First-principles data

bare Cu(111) surface relative to amorphous Ta$_{2}$O$_{5}$ with 4.7 OH nm⁻², initial uptake of trichloro(cyclopentadienyl)hafnium with no inhibitor, precursor gas at 10 Pa / transition-state theory on optB88-vdW//r²SCAN+rVV10 (no better than guessing on published processes) (remark: r2SCAN+rVV10 missed its lab check on sticking probabilities; first steps on ideal surfaces, not a film's selectivity; one patch of a glass that a learned potential made; the limits are for a further step that takes 1 s or no time; the slab has a lower form; this approach missed its lab check on selectivity) / lower estimate of log10 of the relative uptake rate, Cu(111) vs. Ta$_{2}$O$_{5}$, at T = 150 °C: -8.9 / lower estimate of log10 of the relative uptake rate, Cu(111) vs. Ta$_{2}$O$_{5}$, at T = 250 °C: -10.6 / lower estimate of log10 of the relative uptake rate, Cu(111) vs. Ta$_{2}$O$_{5}$, at T = 350 °C: -11.7 / upper bound on log10 of the uptake-rate ratio, Cu(111) to Ta$_{2}$O$_{5}$, at 150 °C: 0.0 / upper bound on log10 of the uptake-rate ratio, Cu(111) to Ta$_{2}$O$_{5}$, at 250 °C: -0.3 / upper bound on log10 of the uptake-rate ratio, Cu(111) to Ta$_{2}$O$_{5}$, at 350 °C: -0.8